Relaxed structures from a DFT study of these cases:
- the reaction C8H11O3Si* + H* → C8H12O3Si at a full inhibitor layer of trimethoxy(phenyl)silane (bound by SiPh(OMe)3 + H* → SiC8H11O2* + CH4O; 2.5 per nm²) on amorphous HfO2 with 6.7 OH per nm²
- the reaction C8H11O2Si* + H* → C6H6 + C2H6O2Si* at a full inhibitor layer of trimethoxy(phenyl)silane (bound by SiPh(OMe)3 + H* → SiC8H11O2* + CH4O; 2.5 per nm²) on amorphous HfO2 with 6.7 OH per nm²

They can include metastable forms and reference structures, such as a clean host or a free molecule. Learned potentials proposed many of the starting structures, and made any amorphous part.

A slab (C16H32Hf28O66Si2), relaxed in r2SCAN+rVV10 with the first 49 atoms held:
144
Lattice="11.0452 0 0 -0.3012 10.8186 0 0 0 32.5" pbc="T T F"
H 3.936 6.808 6
O 4.147 7.473 6.655
H 0.503 1.544 7.021
H 2.618 3.776 7.005
O 1.034 0.885 7.479
O 1.971 3.436 7.627
H 6.892 8.544 7.691
O 1.544 9.102 7.869
O 9.528 8.735 8.066
Hf 3.057 7.979 8.209
H 4.377 10.627 8.22
O 2.018 6.307 8.3
O 4.565 9.685 8.312
O 6.901 8.257 8.61
Hf -0.088 9.996 8.559
O 10.165 4.413 8.75
Hf 2.333 1.742 8.914
O 4.261 1.958 8.916
Hf 1.026 4.792 8.981
H 6.879 6.044 8.958
O 9.872 0.572 9.287
O 6.962 5.309 9.578
O 7.571 2.533 9.751
Hf 8.725 8.243 9.782
O 1.72 0.124 9.932
Hf 5.617 9.168 10.042
O 1.548 3.061 10.13
Hf 8.717 4.309 10.109
O 3.958 7.954 10.117
Hf 5.618 2.347 10.356
O 9.403 6.454 10.389
O 10.53 9.066 10.431
O 5.564 0.263 10.567
Hf 8.797 1.012 10.78
O 7.66 9.826 10.836
O 0.983 5.385 10.872
O 5.046 4.194 10.951
O 6.887 7.56 10.973
O 9.74 2.813 11.216
Hf 6.206 5.764 11.69
O 1.466 8.172 11.661
Hf 0.733 10.249 11.7
Hf -0.152 6.857 11.828
Hf 0.517 3.438 11.92
O 7.726 4.499 11.956
O 4.279 2.079 12.061
O 6.846 1.814 12.203
Hf 3.387 7.977 12.179
O 5.192 9.052 12.168
O 9.918 0.14 12.29
O 0.953 1.439 12.329
O 4.214 6.12 12.308
Hf 5.165 0.313 12.641
O 10.307 5.034 12.582
O 2.804 10.161 12.554
Hf 7.398 8.704 12.734
Hf 4.031 4.021 12.786
O 9.421 8.063 12.771
O 2.122 3.682 13.106
O 6.754 6.863 13.457
O 6.691 10.453 13.483
Hf 7.427 3.126 13.669
O 0.459 9.886 13.733
O 5.666 4.206 13.926
O 0.408 6.86 13.929
Hf 10.778 1.055 13.991
O -0.053 3.141 14.2
O 2.997 8.082 14.232
O 8.856 1.748 14.271
O 4.429 0.172 14.535
Hf 10.245 5.142 14.555
O 8.321 4.67 14.728
O 3.222 5.173 14.66
Hf 10.179 8.572 14.737
Hf 2.282 10.025 14.713
O 8.038 8.796 14.777
Hf 7.936 0.113 15.127
O 1.559 1.206 15.117
O 6.58 1.821 15.14
Hf 1.906 3.267 15.109
O 3.896 2.713 15.202
Hf 7.409 6.711 15.356
O 9.667 10.531 15.421
Hf 1.974 6.769 15.454
O 9.459 6.823 15.648
O 0.836 4.99 15.721
O 1.007 8.54 15.875
Hf 4.625 4.598 16.019
Hf 4.979 1.224 16.176
O 6.33 5.441 16.406
O 6.206 8.058 16.383
H 5.38 7.615 16.631
H 6.138 9.541 16.616
O 6.242 10.58 16.631
O 3.769 6.56 16.685
O 3.101 10.368 16.66
H 9.879 3.336 16.871
O 2.708 3.942 17.097
H 0.759 0.485 17.205
O 5.424 3.053 17.287
H 6.346 3.325 17.367
H 9.844 5.02 17.464
H 3.632 6.823 17.601
C 10.023 3.979 17.749
O 1.462 6.229 17.865
H 9.592 0.819 18.22
Si 1.679 4.585 18.173
H 0.4 7.939 18.23
C 0.619 0.273 18.26
O 0.263 3.794 18.301
Si 3.04 10.346 18.262
O 4.368 0.852 18.408
H 9.281 3.691 18.499
C 10.412 0.462 18.833
C 0.712 7.051 18.777
H 5.414 7.918 18.927
H 5.706 9.656 18.939
O 3.697 9.067 19.032
C 1.384 10.606 19.026
H -0.167 6.515 19.144
C 5.074 8.866 19.349
C 4.791 1.452 19.638
H 4.597 2.52 19.592
H 3.951 5.918 19.577
H 1.342 7.342 19.62
H 5.86 1.275 19.771
C 2.437 4.401 19.862
C 10.21 0.183 20.179
C 3.557 5.152 20.241
H 5.18 8.835 20.436
C 1.162 10.32 20.38
H 4.238 1.014 20.472
H 1.109 2.824 20.48
H 9.231 0.329 20.623
C 1.97 3.426 20.753
H 1.969 9.915 20.983
C -0.085 10.523 20.956
C 4.194 4.938 21.457
H 5.06 5.531 21.728
C 2.603 3.207 21.971
H -0.243 10.297 22.004
C 3.717 3.96 22.324
H 2.229 2.442 22.642
H 4.212 3.788 23.273

A molecule (C8H12O3Si), relaxed in r2SCAN+rVV10:
24
C8H12O3Si
H -1.174 -0.107 -3.308
O -1.105 -0.469 -2.423
Si -0.384 0.468 -1.298
C 0.399 -0.126 1.349
C 0.838 -0.939 2.387
C 1.019 -2.299 2.171
C 0.76 -2.843 0.918
C 0.326 -2.027 -0.119
C 0.138 -0.654 0.077
H 0.25 0.934 1.531
H 1.035 -0.513 3.363
H 1.358 -2.936 2.98
H 0.896 -3.905 0.751
H 0.122 -2.459 -1.092
C 1.647 2.216 -1.375
O 0.849 1.241 -2.029
H 2.375 2.593 -2.093
H 1.035 3.048 -1.016
H 2.185 1.777 -0.528
C -2.563 1.382 -0.021
O -1.348 1.649 -0.707
H -3.277 0.872 -0.674
H -2.391 0.762 0.864
H -2.99 2.334 0.292

A slab (C18H38Hf28O69Si3), relaxed in r2SCAN+rVV10 with the first 49 atoms held:
156
Lattice="11.0452 0 0 -0.3012 10.8186 0 0 0 32.5" pbc="T T F"
H 3.936 6.808 6
O 4.147 7.473 6.655
H 0.503 1.544 7.021
H 2.618 3.776 7.005
O 1.034 0.885 7.479
O 1.971 3.436 7.627
H 6.892 8.544 7.691
O 1.544 9.102 7.869
O 9.528 8.735 8.066
Hf 3.057 7.979 8.209
H 4.377 10.627 8.22
O 2.018 6.307 8.3
O 4.565 9.685 8.312
O 6.901 8.257 8.61
Hf -0.088 9.996 8.559
O 10.165 4.413 8.75
Hf 2.333 1.742 8.914
O 4.261 1.958 8.916
Hf 1.026 4.792 8.981
H 6.879 6.044 8.958
O 9.872 0.572 9.287
O 6.962 5.309 9.578
O 7.571 2.533 9.751
Hf 8.725 8.243 9.782
O 1.72 0.124 9.932
Hf 5.617 9.168 10.042
O 1.548 3.061 10.13
Hf 8.717 4.309 10.109
O 3.958 7.954 10.117
Hf 5.618 2.347 10.356
O 9.403 6.454 10.389
O 10.53 9.066 10.431
O 5.564 0.263 10.567
Hf 8.797 1.012 10.78
O 7.66 9.826 10.836
O 0.983 5.385 10.872
O 5.046 4.194 10.951
O 6.887 7.56 10.973
O 9.74 2.813 11.216
Hf 6.206 5.764 11.69
O 1.466 8.172 11.661
Hf 0.733 10.249 11.7
Hf -0.152 6.857 11.828
Hf 0.517 3.438 11.92
O 7.726 4.499 11.956
O 4.279 2.079 12.061
O 6.846 1.814 12.203
Hf 3.387 7.977 12.179
O 5.192 9.052 12.168
O 9.938 0.171 12.277
O 0.967 1.471 12.349
O 4.192 6.129 12.352
Hf 5.148 0.312 12.634
O 10.309 5.034 12.576
O 2.786 10.178 12.556
Hf 7.39 8.691 12.746
O 9.405 8.119 12.799
Hf 4.053 3.999 12.87
O 2.081 3.848 13.184
O 6.848 6.835 13.393
O 6.688 10.454 13.495
Hf 7.439 3.144 13.606
O 5.795 4.304 13.733
O 0.434 9.911 13.73
O 0.39 6.889 13.886
Hf 10.775 1.066 13.995
O 8.84 1.725 14.286
O -0.061 3.148 14.256
O 3.078 8.132 14.256
O 4.42 0.203 14.527
Hf 10.29 5.153 14.55
O 8.348 4.705 14.671
Hf 2.249 10.109 14.724
Hf 10.132 8.58 14.752
O 3.26 5.26 14.878
O 7.881 8.707 14.9
Hf 7.886 0.12 15.146
O 1.586 1.211 15.091
O 6.559 1.868 15.14
O 3.909 2.854 15.074
H 4.799 7.285 15.056
Hf 1.892 3.324 15.192
Hf 7.425 6.492 15.285
Hf 1.931 6.827 15.363
O 9.6 10.504 15.406
O 9.473 6.806 15.591
O 5.359 6.797 15.678
O 0.838 5.09 15.757
O 0.979 8.612 15.836
Hf 4.913 1.412 16.094
Hf 4.462 4.974 16.503
H 9.625 2.569 16.592
O 6.701 4.985 16.624
O 3.086 10.568 16.691
O 6.207 10.719 16.73
H 5.957 9.838 17.037
O 3.035 6.588 17.091
O 2.693 3.895 17.208
H 0.816 0.211 17.323
O 0.415 2.931 17.44
C 10.043 3.101 17.449
H 9.772 4.159 17.39
O 5.138 3.033 17.45
O 7.379 7.148 17.579
H 3.485 7.284 17.595
H 8.513 8.842 17.71
Si 6.681 5.707 18.087
H 4.565 2.913 18.217
H 9.619 0.212 18.303
Si 1.459 3.928 18.258
H 9.327 7.368 18.279
C 8.38 7.909 18.257
Si 3.147 10.255 18.259
C 0.382 10.667 18.336
H 9.619 2.692 18.371
O 5.127 5.716 18.426
O 4.027 8.888 18.533
O 0.61 5.281 18.557
O 4.378 0.734 18.721
H 1.216 7.214 18.902
C 10.154 10.67 18.892
C 1.484 10.208 19.071
O 7.688 5.199 19.256
H 8.057 8.13 19.276
C 0.869 6.339 19.457
H 5.927 1.703 19.618
H 5.763 10.755 19.637
C 5.37 0.775 19.738
H 7.815 3.19 19.724
H 3.886 4.465 19.823
H 5.357 7.975 19.798
C 4.334 8.349 19.821
C 2.064 3.294 19.899
H -0.059 6.592 19.974
H 3.673 7.509 20.039
C 7.391 4.116 20.122
H 6.312 3.985 20.241
H 1.622 6.066 20.205
C 9.953 10.21 20.188
H 0.368 2.036 20.331
C 3.278 3.779 20.412
C 1.261 9.744 20.375
H 4.244 9.103 20.608
H 8.958 10.215 20.621
H 4.905 0.767 20.728
C 1.306 2.437 20.702
C -0.013 9.742 20.929
H 2.084 9.378 20.978
H 7.839 4.317 21.096
C 3.715 3.409 21.68
H -0.163 9.376 21.939
C 1.745 2.061 21.966
H 4.652 3.799 22.064
C 2.95 2.548 22.459
H 1.146 1.384 22.564
H 3.29 2.26 23.448
